* Ba6SiGeO10 in I-42m: PBE alloy formation enthalpy from the I4/mcm parent compounds Ba3GeO5 and Ba3SiO5 2.496 meV/atom